Calculated properties

crystal  space group  case  method  result  measured
C<sub>4</sub>H<sub>9</sub>Cl<sub>2</sub>F<sub>3</sub>O<sub>3</sub>PSeSb  P2<sub>1</sub>/c, monoclinic  -  rVV10  shear modulus (Hill average) 2.82 GPa; Young's modulus (Hill average) 7.74 GPa; Poisson's ratio (Hill average) 0.370  -
intermetallic Mo<sub>7</sub>Ni  P2/m, monoclinic  -  MACE-MPA-0 (machine-learned potential)  shear modulus (Hill average) 91.20 GPa; Young's modulus (Hill average) 246.5 GPa; Poisson's ratio (Hill average) 0.352; longitudinal speed of sound in a polycrystal 6.308 km/s; transverse speed of sound in a polycrystal 3.018 km/s; elastic Debye temperature 408.4 K  -
wurtzite-derived Mg<sub>2</sub>PN<sub>3</sub>  -  -  r2SCAN  shear modulus (Hill average) 96.38 GPa; Young's modulus (Hill average) 242.1 GPa; Poisson's ratio (Hill average) 0.256; longitudinal speed of sound in a polycrystal 9.676 km/s; transverse speed of sound in a polycrystal 5.540 km/s  -
intermetallic NiAgIn<sub>4</sub>  P4/mmm, tetragonal  -  SevenNet-l3i5 (machine-learned potential)  shear modulus (Hill average) 14.29 GPa; Young's modulus (Hill average) 39.50 GPa; elastic constant C11 78.88 GPa; elastic constant C12 51.21 GPa; elastic constant C13 43.92 GPa; elastic constant C33 69.39 GPa  -
Ga<sub>2</sub>AlAs<sub>2</sub>Bi  P3m1, trigonal  -  GAM  shear modulus (Hill average) 26.55 GPa; Young's modulus (Hill average) 65.93 GPa; elastic constant C11 78.91 GPa; elastic constant C12 28.07 GPa; elastic constant C13 18.89 GPa; elastic constant C33 93.12 GPa  -
intermetallic Fe<sub>2</sub>Pd<sub>3</sub>Ni<sub>3</sub>  Pm, monoclinic  -  EAM (force field)  shear modulus (Hill average) 41.85 GPa; Young's modulus (Hill average) 114.9 GPa; Poisson's ratio (Hill average) 0.373; longitudinal speed of sound in a polycrystal 4.572 km/s; transverse speed of sound in a polycrystal 2.057 km/s; elastic Debye temperature 295.8 K  -
GeSc<sub>2</sub>S<sub>4</sub>  I-4m2, tetragonal  -  PET-OMAD-S (machine-learned potential)  shear modulus (Hill average) 41.01 GPa; Young's modulus (Hill average) 103.2 GPa; elastic constant C11 169.3 GPa; elastic constant C12 37.49 GPa; elastic constant C13 17.80 GPa; elastic constant C33 158.1 GPa  -
As<sub>2</sub>SeTe<sub>2</sub>  R-3m, rhombohedral  in the Sc<sub>2</sub>SeTe<sub>2</sub> lattice  r2SCAN+rVV10  shear modulus (Hill average) 20.05 GPa; Young's modulus (Hill average) 48.61 GPa; elastic constant C11 96.48 GPa; elastic constant C12 17.91 GPa; elastic constant C13 12.51 GPa  -
intermetallic Hg<sub>2</sub>InGa<sub>4</sub>  C2/m, monoclinic  -  PET-MAD-S 1.6 (machine-learned potential)  shear modulus (Hill average) 6.92 GPa; Young's modulus (Hill average) 19.80 GPa; Poisson's ratio (Hill average) 0.430; longitudinal speed of sound in a polycrystal 2.525 km/s; transverse speed of sound in a polycrystal 0.885 km/s; elastic Debye temperature 108.0 K  -
hafnium tantalum phosphide Hf<sub>3</sub>TaP<sub>4</sub>  P3m1, trigonal  -  PET-OMAD-S (machine-learned potential)  shear modulus (Hill average) 81.03 GPa; Young's modulus (Hill average) 208.1 GPa; elastic constant C11 221.5 GPa; elastic constant C12 111.4 GPa; elastic constant C13 133.3 GPa; elastic constant C33 253.7 GPa  -
wurtzite HgTe  P63mc  on the lattice of CdTe  PET-OMat-S+D3(BJ) (machine-learned potential)  shear modulus (Hill average) 12.41 GPa; Young's modulus (Hill average) 34.02 GPa; elastic constant C11 60.87 GPa; elastic constant C12 38.79 GPa; elastic constant C13 30.10 GPa; elastic constant C33 74.49 GPa  unstrained HgTe (F-43m): shear modulus = 14.6 GPa (290 K, Hill average from single-crystal stiffnesses), Young's modulus = 39.4 GPa (290 K, Hill average from single-crystal stiffnesses)
lead mercury telluride Pb<sub>4</sub>HgTe<sub>5</sub>  I4/mmm, tetragonal  -  GFN1-xTB (tight binding)  shear modulus (Hill average) 44.55 GPa; Young's modulus (Hill average) 114.5 GPa; elastic constant C11 152.5 GPa; elastic constant C12 122.0 GPa; elastic constant C13 -3.89 GPa; elastic constant C33 265.3 GPa  -